Simulation summary

* Sr6Ge2OS (space group P21/c), (11-1) surface: r²SCAN specific surface energy 0.7 J/m^2
* Ru7Ti6Sc(8-3-52) surface (space group R-3): r²SCAN specific surface energy 2.9 J/m^2
* In3Ba4TlO10(310) surface (space group Pma2): r²SCAN (remark: may be polar) specific surface energy 1.0 J/m^2
* Al2Cu2Pt5Rh(100) surface (space group Amm2): r²SCAN specific surface energy 2.0 J/m^2
* Pt8Be (space group I4/mmm), (101) surface: r²SCAN specific surface energy 1.9 J/m^2
* KGaSe2 (space group I-4m2), (112) surface: r2SCAN+rVV10 specific surface energy 0.5 J/m^2
* YHoLi2Te4(001) surface (space group P2/m): r²SCAN specific surface energy 0.4 J/m^2
* GaZr2N(10-10) surface (space group P63/mmc): r²SCAN specific surface energy 1.6 J/m^2
* Sc2WRu5B2 (space group P4/mbm), (110) surface: r²SCAN specific surface energy 2.7 J/m^2
* NaTaTe2 (space group P63/mmc), (10-13) surface: r2SCAN+rVV10 (remark: may be polar) specific surface energy 0.6 J/m^2
* Ni2Zr2Hf(20-3) surface (space group C2/m), spin-paired calculation: r²SCAN specific surface energy 1.9 J/m^2
* GaInOs(110) surface (space group Fdd2): r2SCAN+rVV10 specific surface energy 1.6 J/m^2